Computed values

Calculations on C on O's site near the interface of amorphous HfO2 on amorphous InGaZnO4 (3.7 Å into the amorphous InGaZnO4 from interface 2) with DFT-HSE06 (remark: one site in one model; one charge is only metastable; the glass itself may hold the carrier; includes a wider rearrangement of the stack; an unsure charge correction; this method missed its lab check) yield a transition level above valence band of amorphous InGaZnO4 (+6/+4) of 2.64 eV. With HISS + one-dimensional multiphonon theory with HSE06 coupling, we obtain for the Zn<sub>Ga</sub>-Ga<sub>Zn</sub> complex in monoclinic InGaZnO<sub>4</sub> (P2/m) (ordered cations, spin moment of 1 μB in the +1 charge state and 0 μB in the 0 charge state, with the 0 state in a metastable geometry) (remark: the carrier changes its orbital on the way; other routes probably dominate; such values missed their lab check badly, and real capture can be far faster) a direct multiphonon capture cross-section at 300 K (electron capture at charge +1) of 3.3e-24 cm². Calculations on the Ag<sub>Si</sub> defect in 4H-SiC (P6<sub>3</sub>mc) (4H polytype, charge -3, on the Si site with 4 C at 1.88 to 1.89 Å, atom: Si with 4 C at 1.79 to 1.91 Å, 3.2 Å from the defect) with DFT-r2SCAN yield a Bader charge of Si (ground state) of 2.74 e and a change in the Bader charge of Si (from the perfect crystal) of 0.01 e. With RPBE//rev-vdW-DF2, we obtain for the reaction SiH2N(CH3)2* → SiHN(CH3)2* + H* on Si-terminated HfSi(210) (axes b < c < a) (remark: not checked against measurements) a reaction energy (each species adsorbed separately) of 0.08 eV. Calculations on the Y<sub>Ge</sub>-N<sub>O</sub> complex in quartz-type GeO<sub>2</sub> (charge +1, spin 1/2, about C1 symmetry, nucleus: Y with 5 O at 2.05 to 2.81 Å and 1 N at 2.37 Å, part of the defect, 2.37 Å from the atom with the most spin) with DFT-HSE06 (remark: a lower, rearranged state exists) yield a net spin on the atom (in its Voronoi cell) of 0.005 electrons, a net s spin on the atom (in its PAW sphere) of -0.001 electrons, a net p spin on the atom (in its PAW sphere) of -0.001 electrons, a net d spin on the atom (in its PAW sphere) of 0.001 electrons and a net f spin on the atom (in its PAW sphere) of 0.002 electrons. Calculations on an isolated Ag atom adsorbed at the B-type ledge of Re(0001) (triangular microfacet geometry) with RPBE (remark: the same calculation in r2SCAN+rVV10 missed its lab check on barriers) yield a hopping barrier on the upper terrace of 0.071 eV, a hopping barrier along the step's foot of 0.327 eV, a barrier for descending the step by a hop, from its upper edge of 0.239 eV and a Ehrlich-Schwoebel barrier by a hop (descent saddle less terrace saddle) of 0.196 eV. With DD-r²SCAN, we obtain for Ge on Al's site next to S on N's site in wurtzite AlN (P63mc) (in its lowest form at each charge) (remark: not checked against measurements) a relaxation volume (charge 0) of 17.3 Å³, a slope of the formation energy with tensile biaxial strain in the (001) plane (charge 0) of -283 meV/%, a slope of the formation energy with tensile strain under uniaxial stress along [100] (charge 0, minimum over orientations) of -101 meV/% and a slope of the formation energy with tensile strain under uniaxial stress along [100] (charge 0, maximum over orientations) of -100 meV/%. With RPBE + transition-state theory with a kT/h prefactor, we obtain for near-interfacial oxygen vacancy in the SiO<sub>2</sub>/Si(001) system (0.1 Å into the Si from interface 1, total charge 0, reaction: Si-Si + HF → Si-F + H-Si) (remark: one path at one site in one model; not checked against measurements) a log10 of the zero-point-corrected forward rate per second (at 125 °C) of -6.3, a log10 of the zero-point-corrected forward rate per second (at 400 °C) of 1.8, a log10 of the zero-point-corrected reverse rate per second (at 125 °C) of -7.2 and a log10 of the zero-point-corrected reverse rate per second (at 400 °C) of 1.2.